First-principles data

Task: estimate the SCAN+rVV10 result for In2Ga4Te3S3 (Cm).
Answer: enthalpy of formation -0.49 eV per atom

Q: What does r²SCAN give for neutral H at an interstitial site (H_i) in Rh3Bi2S2 (I2_13) (28-atom cell) (remark: doubtful: the cells may differ in a second way, such as a distortion that only some of them made, so their differences needn't come from the stated change)?
A: The DOS near EF (about ±0.4 eV) is 0.414 states/eV per atom.

Q: What does HSE give for a (001)-oriented orthorhombic perovskite CdSnO3 surface (11.0 Å film)?
A: The EA is 5.31 eV.

Task: estimate the r2SCAN+D3(BJ) result for Sb substituting for V in MoVSe2Te2 (P-6m2) (1 in 4).
Answer: lattice parameter a 3.525 angstrom, c-axis length 13.11 angstrom, avg. dopant–NN distance (6 neighbors) 2.711 angstrom and volumetric strain based on volume per atom 3.011 %

Q: What does PBEsol+DMFT give for an atomically thin sheet of MoSn4S10 (C2/m) (1 layer)?
A: The largest local d moment surviving at long times in the paramagnet is 1.487 Bohr magnetons and the maximum equal-time d-shell moment is 2.199 Bohr magnetons.

Task: estimate the SOGGA result for La3CoGa3Ge2 (P-62m) (remark: doubtful: it includes the strain energy of another functional's geometry).
Answer: enthalpy of formation -0.68 eV per atom

Task: estimate the GFN1-xTB (tight binding) result for Ru9Ir (P-6m2).
Answer: elastic constant C44 117.2 GPa and ν (Hill average) 0.233

Task: estimate the HSE result for Al substituting for C (site 1 of 2) in Y2C3N6 (C2/m) (1 in 9).
Answer: lattice parameter a 14.42 angstrom, lattice constant b 3.763 angstrom, c-axis length 5.251 angstrom and volumetric strain based on volume per atom 1.078 %